Calculations on Ir1 Ru1 (space group P6̄m2, hexagonal) ((0001)-plane biaxial strain: -2.4%) with PBE (remark: without LO-TO splitting) yield a highest optical phonon frequency at Γ of 212 1/cm.
Calculations on Ge1 Hf1 O14 Sc4 Si2 (space group Cm, monoclinic) with WC (remark: doubtful: it includes the strain energy of another functional's geometry) yield a formation energy from the elements of -3.13 eV atom⁻¹.
With PBE, we obtain for As1 P1 Pb2 S6 (space group C2/m, monoclinic) a V/N of 21.7 A^3/atom.
Calculations on Ta1 Te2 V1 (space group R3̄m, rhombohedral) with LDA yield a density of states within about 0.2 eV of the Fermi energy of 1.213 states/eV per atom and a Fermi velocity averaged over the Fermi surface of 3.097 10⁵ m/s.